Within r2SCAN, Mo3Ta2W3 (Pmmn, #59) (2 + 2 superlattice) is found to have a W–neighbour distance averaged over the 8 closest atoms of 2.764 Å.